Calculated properties

forsterite (dimagnesium silicate) (Pnma, orthorhombic), Mg vacancy (v_Mg) diffusion, ion charge: 2, path: the easiest | HSE06 on a learned potential's paths | migration energy barrier: 0.78 eV
4H-carborundum, Zn_i diffusion, neutral charge state | CCSD(T) embedded in RPA+ (remark: HSE06's own value at that k-point differs by 0.41 eV from that with the cell's usual sampling, so the defect's levels disperse or its state differs; The region's orbitals weren't clearly set apart from the rest in both structures, so the two regions may not be alike; this method missed its lab check) | hopping barrier within the (0 0 1) plane: 0.67 eV
zircon-type ZrSiO4 (I41/amd, tetragonal), Sn_i diffusion, neutral charge state | hybrid DFT (HSE06) | energy barrier for migration along [0 0 1]: 0.58 eV
wurtzite gallium(III) nitride, Ru_i diffusion, 2+ charge state | DFT (r2SCAN) (remark: At the highest saddle the closed shell isn't the lowest electronic state; If the spin changes on the way, to 2 unpaired electrons, the barrier in r2SCAN could be as low as 2.25 eV; If the spin changes on the way, to 2 unpaired electrons, the barrier in HSE06 could be as low as 2.46 eV; this method missed its lab check) | hopping barrier within the (0 0 1) plane: 2.56 eV
polar orthorhombic hafnium dioxide, Fe_i diffusion, neutral charge state, unpaired electrons: 2 | hybrid DFT (HSE06) (remark: this method missed its lab check) | migration energy barrier in the [0 0 1] direction: 1.56 eV
InGaAs2, Cl migration by the interstitial mechanism, ordered zinc-blende, charge -1 | CCSD(T) embedded in RPA+ (remark: The lowest form's or the saddle's largest moves, in the smaller cell and then in HSE06, add up to over 0.8 Å, so HSE06's value is less sure; The program warned of gap_may_close; not checked against measurements) | hopping barrier within the (0 0 1) plane: 0.53 eV
wurtzite zinc(II) oxide, Pt_i diffusion, neutral charge state | CCSD(T) embedded in RPA+ (remark: this method missed its lab check) | hopping barrier within the (0 0 1) plane: 1.38 eV
Ga2O3, Zn migration by the interstitial mechanism, β-phase, charge +2 | RPA+ on HSE06's orbitals (remark: this method missed its lab check) | migration energy barrier in the [0 1 0] direction: 0.64 eV
monoclinic zirconium oxide (P21/c, monoclinic), N–vacancy pair moving on the O sublattice, 1+ charge state | DFT (r2SCAN) | barrier to migration along the (1 0 0) plane: 2.10 eV | max. ETS over solute jumps: 2.02 eV | Em (3D, upper bound): 2.20 eV
bixbyite scandium(III) oxide, N–vacancy pair moving on the O sublattice, 1- charge state | DFT (r2SCAN) (remark: this method missed its lab check) | activation energy for 3D migration: 2.74 eV
zincblende aluminium arsenide (F-43m, cubic), Co_i diffusion, 1+ charge state, unpaired electrons: 2 | DFT (r2SCAN) | migration barrier for 3D diffusion: 0.80 eV
alpha-bismuth(III) telluride, Bi vacancy (v_Bi) diffusion, ion charge: 3, path: the easiest | r2SCAN+rVV10 on a learned potential's paths | migration energy barrier: 1.30 eV